[PBE0] ScPO4 [I-4], (100) slab, 14.3 Å film: electron affinity χ = 3.21 eV
[HSEsol] Hg2ZnTe3 [Imm2], (010) slab, 20.6 Å film: electron affinity χ = 4.65 eV